Calculated properties

Task: estimate the harmonic transition-state theory on RPBE//rev-vdW-DF2 result for the ligand-dissociation step Rh(cyclo[CCHCHCHCH])(CH2CHCHCH2)* ⟶ Rh(CH2CHCHCH2)* + cyclo[CCHCHCHCH]* at the Rh(111) surface.
Answer: log10 of the forward rate coefficient in s⁻¹ at 200 °C 2.4, log10 of the forward rate coefficient in s⁻¹ at 300 °C 4.2, log10 of the forward rate coefficient in s⁻¹ at 400 °C 5.5 and log10 of the reverse rate constant in s⁻¹ at 300 °C, per site at unit coverages 10.8

Task: estimate the DD-PBE0 on r²SCAN+rVV10 geometries result for anatase TiO2 with 1 La for Ti and 1 interstitial H in 8 formula units (lowest arrangement found, stress-free, space group P1) (remark: not checked against measurements).
Answer: calculated electronic band gap 4.0 eV

Q: What does r²SCAN+rVV10//PBE0-D3(BJ) give for the gas-phase reaction SiCl3OCH3 → SiHCl3 + HCHO (remark: the same calculation in ωB97M-V missed its lab check on main-group barriers)?
A: The single-step activation enthalpy at 298 K is 325.3 kJ/mol.

Task: estimate the PBEsol ΔSCF on r²SCAN+rVV10 geometries result for a surface Ti atom (bonded to 5 N and H, and to C of the adsorbate; 0.1 Å below the adsorbate-free surface's top heavy atom) beside intact adsorbed GaEt3 on clean TiN(100) surface (coverage = 0.86/nm2) (remark: its lab check passed, but had no case like this).
Answer: Ti 2p3/2 binding energy shift relative to the substrate peak 0.06 eV